Calculated properties

Q: What does r2SCAN give for hexagonal Sc$_2$Fe$_3$Al [P6$_3$/mmc]?
A: The relative change in magnetic moment per unit volumetric strain, (dM/M)/(dV/V) is 1.10 and the B is 103 GPa.

Q: What does r2SCAN give for CrPd5S [P4/mmm]?
A: The relative change in magnetic moment per unit volumetric strain, (dM/M)/(dV/V) is 0.36 and the B is 157 GPa.